a-In-Zn-O (cation ratio In:Zn = 5:1), O atom (of a hydroxyl; neighbours In at 2.11 Å (which has 6 O), In at 2.25 Å (5 O), In at 2.26 Å (6 O); H at 0.982 Å; 0.98 Å from the defect) at interstitial H (charge -1; as a hydroxyl; nearest metals Zn at 2.2 Å, In at 2.3 Å, In at 2.6 Å, In at 2.8 Å and In at 3.4 Å) | DFT (r2SCAN) (remark: not checked against measurements; a learned potential made the glass; it may ionize in a larger cell; metals trap two of the electrons, and in HSE06 such forms are almost never as stable as charge +1; without the cell's charged background, about 0.2 eV higher per unit of positive charge; with the core hole its sign may differ) | initial-state O 1s binding-energy shift (relative to its element's mean in the defect-free film) 0.65 eV | initial-state O 1s binding-energy shift (relative to the same atom without the defect) 0.40 eV